PBEsol gives a phosphorus atom occupying a carbon lattice site in T2-MgAl2C2 (with 8.33% phosphorus) a lattice constant a of 3.418 angstrom, a lattice parameter c of 5.879 angstrom, a mean dopant-site bond length (CN = 4) of 2.362 angstrom and an atomic volume change ΔΩ/Ω_0 of 4.456 %.
PBE predicts that the (100) surface of orthorhombic Pd2InSb (space group Pmma) (7.9-Å-thick slab) has a work function of 4.41 eV.
PBEsol predicts that corundum-type indium oxide (space group R-3c) has a formation enthalpy of -1.66 eV per atom. In experiments on it, the formation enthalpy is -925.92 kJ/mol (α, 298 K).
HSE06+D3(BJ) predicts that the (110) surface of 3C-silicon carbide (space group F-43m) (9.2 Å layer with hydrogen surface passivation) has a theoretical bandgap energy of 2.98 eV. Measurements on bulk SiC (β, sphalerite, F-43m) find a band gap of 2.3 eV (298 K).
revPBE+D3(BJ) gives tetragonal CdMgTe2 (space group I-42d) a formation enthalpy of -0.52 eV per atom.
r2SCAN gives a chlorine atom occupying a sulfur lattice site in cubic lithium sulfide (with 5% chlorine) a lattice constant a of 5.698 angstrom, a mean dopant-site bond length (CN = 8) of 2.627 angstrom and an atomic volume change ΔΩ/Ω_0 of 0.364 %.
PBE gives a neutral sulfur vacancy in shandite Ni3Sn2S2 (28-atom host supercell, chemical potentials taken from the elemental phases) a defect formation enthalpy ΔH_f of 1.97 eV.
PBE predicts that cubic Na6CdCl8 (space group Fm-3m) has a lattice constant a of 11.37 angstrom, a mass density of 2.412 g cm⁻³, a mean distance to the closest neighbouring atom of 2.761 angstrom and an average distance d_avg from Na to the 6 nearest atoms of 2.846 angstrom.